Calculations on a surface Si atom (bonded to 3 Si, and to F of the adsorbate; 3.2 Å below the adsorbate-free surface's top heavy atom) beside reacted NF3 (split into N (on Si) and 3 × F (on Si)) on Cl/Si(100)-(2×1) (1 ML, one Cl per dimer atom) (coverage = 0.85/nm2) with r2SCAN+rVV10 (remark: other products may be lower) yield a shortest bond length Si-Si of 2.34 Å, a longest bond length Si-Si of 2.36 Å and a bond length Si-F (to the adsorbate) of 1.65 Å.